{"formula": "K3NaIn4Te8", "sg": "P422", "xc": "PBEsol+D3(BJ)", "remark": "doubtful: it includes the strain energy of another functional's geometry", "mixing energy relative to KInTe₂ and NaInTe₂ in the I4/mcm structure [meV atom⁻¹]": 2.621}